Relaxed structures from a DFT study of the gas-phase protolysis PtH(CH3)(cod) + H2 → PtH2(cod) + CH4; cod: 1,5-cyclooctadiene

They can include metastable forms and fragments. Learned potentials proposed many of the starting structures.

An intermediate (9 C, 18 H and 1 Pt atoms, singlet), relaxed in ωB97X-D3(BJ):
28
pbc="F F F"
Pt 0.318 -0.88 -1.137
C 2.019 0.302 -1.751
H 2.705 -0.315 -2.349
H 1.712 1.149 -2.386
H 2.6 0.71 -0.909
C 0.14 -1.446 1.075
H 0.55 -2.46 1.116
C 1.04 -0.399 0.991
H 2.101 -0.658 0.949
C 0.706 1.039 1.367
H 1.613 1.507 1.779
H -0.018 1.025 2.196
C 0.186 1.915 0.21
H -0.412 2.754 0.613
H 1.042 2.371 -0.307
C -0.628 1.176 -0.831
H -0.617 1.616 -1.833
C -1.611 0.24 -0.56
H -2.301 -0.007 -1.37
C -2.059 -0.129 0.848
H -3.134 -0.365 0.817
H -1.969 0.762 1.488
C -1.315 -1.321 1.478
H -1.818 -2.253 1.18
H -1.383 -1.266 2.58
H 1.268 -2.072 -1.449
H 0.057 -0.938 -2.67
H -0.791 -2.058 -1.138
